Simulation summary

* Ge3Pb3Sn4 [R3m]: r2SCAN meta-GGA mean atomic volume 33 Å^3/atom
* Al2As2In3NP2 [Cm]: optB86b-vdW (remark: doubtful: it includes the strain energy of another functional's geometry) E_mix (ref. In3Al2N3P2 and In3Al2As3P2, both Cm) 0.342 meV atom⁻¹
* HgSe4Zn3 [R3m], using the HgZn3S4 cell parameters: DD-RSH-CAM theoretical energy gap 1.9 eV
* dialuminum trisulfide (Al2S3) [R-3]: r2SCAN meta-GGA theoretical energy gap 2.7 eV; vs expt.: Al2S3 (wurtzite): band gap = 4.1 eV (298 K)
* CdS3Zn2 [P3m1], +0.8% biaxial strain parallel to (11-20): DFT (PBEsol) (remark: without LO-TO splitting) ω_max(Γ) 333 1/cm
* yttrium monoaluminate (YAlO3) [Imma]: r2SCAN+D3(BJ)-ATM static relative permittivity 22; vs expt.: YAlO3 (Pnma): static permittivity = 16 (298 K)
* NiPdPt8 [P4/m]: r2SCAN meta-GGA lattice parameter a 6.172 angstrom, c-axis lattice parameter 3.902 angstrom, D_calc 19.28 g/cm³, mean nearest-neighbour distance 2.710 angstrom, smallest first-neighbour distance of platinum 2.686 angstrom, distance from Pt to its farthest first-shell neighbor 2.822 angstrom
* Al4InN5 [Imm2]: r2SCAN meta-GGA lattice parameter a 3.163 angstrom, length of lattice vector b 15.95 angstrom, c-axis lattice parameter 4.481 angstrom, D_calc 4.300 g/cm³, mean nearest-neighbour distance 1.910 angstrom